Computed values

[HSE06 (relaxed in HSE06)] an O vacancy in amorphous Ga-Zn oxide (Ga:Zn = 5:1), Fermi level at the conduction band minimum, against ½O2 (remark: a learned potential made the glass; not checked against measurements): standard deviation of the defect formation energy across sites (q = +2) = 0.56 eV
[HSE06 (relaxed in HSE06)] O vacancy occupied by a single H atom in amorphous In-Si-Zn-O (In:Si:Zn = 3:1:2), EF at the CBM, chemical potentials referenced to ½O2 and ½H2 (remark: a learned potential made the glass; not checked against measurements; some of its traps are shallow in r2SCAN, and may ionise in a larger cell; at some sites another trap is over 1 eV lower): standard deviation of the defect formation energy across sites (q = -1) = 0.46 eV
[DD-PBE0] V_O defect in amorphous In-Si oxide, In/Si = 14/1, Fermi level at the conduction band edge, relative to ½O2 (remark: a learned potential made the glass; not checked against measurements): standard deviation of the defect formation energy across sites (q = +2) = 0.71 eV
[DFT (r2SCAN)] O vacancy occupied by a single H atom in amorphous In-Sn-Zn-O (In:Sn:Zn = 4:1:1), EF at the CBM, chemical potentials referenced to ½O2 and ½H2 (remark: a learned potential made the glass; not checked against measurements; some of its traps are shallow in r2SCAN, and may ionise in a larger cell; at some sites another trap is over 1 eV lower): standard deviation of the defect formation energy across sites (q = -1) = 0.74 eV